First-principles data

Ti at an Ta site in a-Ta50N32O18, unweighted average over sites by RPBE on r²SCAN geometries (remark: not checked against measurements; a learned potential made the glass) -> E_sub with μ_Ti and μ_Ta set to the bulk elements -1.15 eV
sublimation Ta2(OiPr)8(OMe)2(s) → Ta2(OiPr)8(OMe)2(g), molecular crystal, sp. gr. P-1, Z(primitive) = 1 by r²SCAN-D4//rev-vdW-DF2 (remark: the same calculation in rev-vdW-DF2 missed its lab check on differences between like compounds) -> magnitude of the static lattice energy (vibrations neglected) 124.6 kJ/mol, ΔH_subl at T = 298 K 122.2 kJ/mol, static sublimation energy (D4 dispersion term only) 96.8 kJ/mol
diamond-cubic Ge in Fd-3m, O on Ge's site, charge -2, O relaxed off the site, like an interstitial beside a vacancy, no free-carrier scattering, 1e20 defects/cm³ by r²SCAN + T-matrix and Boltzmann transport (remark: this method missed its lab check on dopants that give free carriers; rough, as its electronic state depends on the k-points; rough, as an atom is too loosely held to be harmonic; sensitive to a small gap between the defect's levels) -> mean defect-induced phonon scattering rate at 0.5 THz 0.28 ns⁻¹, mean defect-induced phonon scattering rate at 1 THz 51 ns⁻¹, mean defect-induced phonon scattering rate at 1.5 THz 67 ns⁻¹, mean defect-induced phonon scattering rate at 2 THz 110 ns⁻¹, mean defect-induced phonon scattering rate at 3 THz 99 ns⁻¹, mean defect-induced phonon scattering rate at 4 THz 46 ns⁻¹
gas-phase reaction TaBr5 → TaBr4 + Br by CCSD(T)//PBE0-D3(BJ) (remark: not checked against measurements) -> Δ_rH(298 K) 271.6 kJ/mol